tetragonal BiCsSr (space group P4/nmm, tetragonal)
functional: r2SCAN + spin-orbit coupling
SOC-induced valence-band spin splitting: 0.00 meV
valence-band spin-splitting constant: 0.00 eV Å
conduction-electron spin splitting: 0.00 meV
k-linear conduction-band spin-splitting coefficient: 0.00 eV Å

monoclinic C7H3Br2N (space group C2/m, monoclinic)
functional: r2SCAN + spin-orbit coupling
SOC-induced valence-band spin splitting: 0.00 meV
valence-band spin-splitting constant: 0.00 eV Å
conduction-electron spin splitting: 0.00 meV
k-linear conduction-band spin-splitting coefficient: 0.00 eV Å